Simulation summary

stannite HgCu2GeTe4 in I-42m, No. 121 | PET-OMat-S+D3(BJ) (machine-learned potential) | elastic stiffness c44: 25.82 GPa | νH: 0.347 | speed of sound (longitudinal, polycrystalline): 3.373 km s⁻¹ | transverse wave speed cT in a polycrystalline solid: 1.633 km s⁻¹ | θD^el: 179.5 K
BiYO2I2 in P4mm, No. 99, (001) in-plane biaxial strain of +1% | DFT-LDA | V/N: 23.1 A^3/atom